DFT results

crystal  space group  case  theory  remark  result
Ga5Al2As7  I-4m2  -  DFT-HSE06  -  theoretical widest band gap in the vicinity of the Fermi level 1.731 eV; theoretical E_LUMO − E_HOMO 1.731 eV
tetragonal InAl3P2As2  No. 115  -  DD-RSH-CAM  -  theoretical widest band gap in the vicinity of the Fermi level 2.065 eV; theoretical E_LUMO − E_HOMO 2.065 eV
tetragonal La2PtN2  No. 139  arsenic-for-nitrogen substitution, 1/10 substitution  DFT-r2SCAN  -  a-axis length 3.810 Å; c 12.95 Å; d_avg (doped site to nearest atom) 2.343 Å; volumetric strain based on volume per atom 5.160 %
monoclinic Mg8Zn2S8TeSe  No. 8  -  DFT-HSE06  doubtful: it includes the strain energy of another functional's geometry  ΔE_mix vs. R3m Mg4ZnS4Se and R3m Mg4ZnS4Te 0.412 meV atom⁻¹
Li4HF3  Pm-3m  neutral F vacancy, 32-atom cell, from the pure elements  DFT (LDA)  doubtful: it includes the strain energy of another functional's geometry  E_form 7.23 eV
Y2Al  Pnma  (001) surface, 18.7 Å film  DFT-PBEsol  -  DOS near EF (about ±0.2 eV) 1.029 states/eV per atom
orthorhombic MgB2C2  No. 58  neutral vacant carbon site, 60-atom host supercell  DFT-HSE06  -  theoretical widest band gap in the vicinity of the Fermi level 1.200 eV; theoretical E_LUMO − E_HOMO 0.230 eV
monoclinic WAs2  No. 12  neutral interstitial tungsten, supercell size: 36 atoms, chemical potential limit: W-rich  PET-MAD-S 1.6 (machine-learned potential)  -  E_form 3.94 eV
orthorhombic Nb2MnFe2Al  No. 63  -  DFT-PBEsol  -  ΔEf -0.29 eV per atom
Ga3N2P  P31m  (10-10) surface, 5.1 Å film  DFT-r2SCAN  -  electron affinity 4.44 eV
Zr3Co2PtAl3  P-62m  -  DFT-r2SCAN  -  DOS near EF (about ±0.2 eV) 0.535 states/eV per atom
In2Ga3AlP4Sb2  Cm  -  PET-MAD-S 1.6 (machine-learned potential)  -  vL (polycrystal) 4.809 km/s; S-wave velocity of the polycrystalline material 2.723 km/s; Debye temperature ΘD from the average sound velocity 309.1 K
orthorhombic La3Cu4P4  No. 71  -  DFT-HSE06  -  DOS near EF (about ±0.4 eV) 0.296 states/eV per atom
monoclinic Sc6GeSe2S3  No. 12  neutral vacant selenium site, 36-atom host supercell  DFT-r2SCAN  -  DOS near EF (about ±0.4 eV) 0.456 states/eV per atom
YZn2Ga  -  film, in (10-10) orientation,, ~7 Å thick, indexed on the ordered crystal's axes  DFT-PBEsol  -  a-axis length 4.287 Å; b-axis length 9.056 Å; average nearest-neighbor distance 2.677 Å; thickness between the outermost atoms 6.159 Å
cubic BaSrLaFeO6  No. 216  -  DFT-r2SCAN  not the ground state; doubtful  reciprocal of the direction-averaged inverse hole effective mass 1.761 m₀
monoclinic Ag4Al7 (0 0 1)  No. 12  13.1 Å slab  DFT-HSE06  -  vacuum work function 4.32 eV
monoclinic Sc5In2GaN8  No. 8  neutral vacant indium site (site 2 of 2), 32 atoms per supercell, pure elements as reference  SevenNet-l3i5+D3(BJ) (machine-learned potential)  -  E_form 3.42 eV
monoclinic GaNbO4  No. 12  -  DFT-r2SCAN  doubtful  reciprocal of the direction-averaged inverse hole effective mass 2.308 m₀
monoclinic HfTiS4  No. 12  -  rVV10  -  lowest zone-center optical phonon frequency (negative if imaginary) -102.3 cm^-1
tetragonal SnSi2As4  No. 111  indium-for-tin substitution, 1/4 substitution  DFT-r2SCAN  -  a-axis length 5.348 Å; c 5.837 Å; average bond length at the dopant site (4 nearest neighbors) 2.638 Å; volumetric strain based on volume per atom -0.060 %
orthorhombic Ba2Cu3O5  No. 65  -  DFT-PBEsol  -  Debye temperature ΘD from the average sound velocity 375.0 K
Sc2MnRh3  P-3m1  -  PET-OMat-S (machine-learned potential)  without LO-TO splitting  maximum zone-center phonon frequency (no LO-TO splitting) 251 cm^-1
Ba2Pb2TaNb3O12  I4mm  -  DFT-PBEsol  -  DOS near EF (about ±0.4 eV) 0.303 states/eV per atom; ΔE_mix vs. P4/mmm BaPbTa2O6 and P4/mmm BaPbNb2O6 -3.834 meV atom⁻¹